DFT results

At the DFT-PBEsol level, lanthanum silver oxide (La3AgO6) in No. 10 (remark: doubtful) shows a direction-averaged optical dielectric constant of 5.806 and a directionally averaged long-wavelength refractive index of 2.410. At the DFT-r2SCAN level, cesium potassium thallium fluoride (CsK2TlF4) in No. 8 shows a direction-averaged optical dielectric constant of 2.467 and a directionally averaged long-wavelength refractive index of 1.571. According to DFT-PBEsol, potassium calcium zinc telluride (K2CaZn2Te4) in No. 12 (at the lattice parameters of K2CaCd2Te4) (remark: doubtful) has a direction-averaged optical dielectric constant of 6.113 and a directionally averaged long-wavelength refractive index of 2.473. According to r2SCAN+D3(BJ)-ATM, silver zinc mercury iodide (AgZnHgI5) in No. 1 has a direction-averaged optical dielectric constant of 4.285 and a directionally averaged long-wavelength refractive index of 2.070.